Computed values

With ωB97X-D3(BJ), we obtain for gaseous Ta(NEt)F3⁻ (doublet, anion of: (ethylimido)trifluorotantalum) a zero-point energy of 2.060 eV. Calculations on gaseous Cu(acac)(NH3)⁺ (doublet, cation of: (acetylacetonato)(ammine)copper) with ωB97X-D3(BJ) yield a zero-point energy of 4.164 eV. With ωB97X-D3(BJ), we obtain for gaseous HfH2F2⁻ (doublet, anion of: difluorodihydridohafnium) a zero-point energy of 0.362 eV, a lowest harmonic wavenumber ν̃_min of 74 cm⁻¹ and a highest harmonic frequency of 1524 cm⁻¹. Calculations on gaseous SeH(NEtMe) (name: (ethylmethylamido)hydridoselenium) with ωB97X-D3(BJ) yield a zero-point energy of 3.248 eV. With ωB97X-D3(BJ), we obtain for gaseous RuO2(OH)⁺ (singlet, cation of: hydroxodioxoruthenium) a zero-point energy of 0.524 eV, a lowest harmonic wavenumber ν̃_min of 172 cm⁻¹ and a highest harmonic frequency of 3726 cm⁻¹. With ωB97X-D3(BJ), we obtain for gaseous MgCl(NMe2)⁻ (doublet, anion of: chloro(dimethylamido)magnesium) a zero-point energy of 2.218 eV. Calculations on gaseous SeOF⁺ (singlet, cation of: fluorooxoselenium) with ωB97X-D3(BJ) yield a zero-point energy of 0.144 eV. With ωB97X-D3(BJ), we obtain for gaseous SnMe3I⁺ (doublet, cation of: iodotrimethyltin) a zero-point energy of 2.981 eV. Calculations on gaseous IrCp(C2H4)(CO)⁺ (doublet, cation of: carbonyl(cyclopentadienyl)(ethylene)iridium) with ωB97X-D3(BJ) yield a zero-point energy of 4.066 eV. Calculations on gaseous Ir(CO)(NH3)⁺ (triplet, cation of: ammine(carbonyl)iridium) with ωB97X-D3(BJ) yield a zero-point energy of 1.305 eV, a lowest harmonic wavenumber ν̃_min of 90 cm⁻¹ and a highest harmonic frequency of 3552 cm⁻¹. With ωB97X-D3(BJ), we obtain for gaseous BF2(NH2)⁺ (doublet, cation of: aminodifluoroborane) a zero-point energy of 0.949 eV, a lowest harmonic wavenumber ν̃_min of 116 cm⁻¹ and a highest harmonic frequency of 3510 cm⁻¹. With ωB97X-D3(BJ), we obtain for gaseous SiEtCl⁻ (doublet, anion of: chloro(ethyl)silicon) a zero-point energy of 1.792 eV. With ωB97X-D3(BJ), we obtain for gaseous GaCl3(PH3) (name: trichloro(phosphine)gallium) a zero-point energy of 0.857 eV, a lowest harmonic wavenumber ν̃_min of 59 cm⁻¹ and a highest harmonic frequency of 2551 cm⁻¹. Calculations on gaseous SMe (name: methanethiyl radical) with ωB97X-D3(BJ) yield a zero-point energy of 0.979 eV, a lowest harmonic wavenumber ν̃_min of 610 cm⁻¹ and a highest harmonic frequency of 3150 cm⁻¹. Calculations on gaseous SiHI⁻ (doublet, anion of: iodosilylene) with ωB97X-D3(BJ) yield a zero-point energy of 0.181 eV. With ωB97X-D3(BJ), we obtain for gaseous SnMe2(vinyl) (name: dimethyl(vinyl)tin) a zero-point energy of 3.095 eV.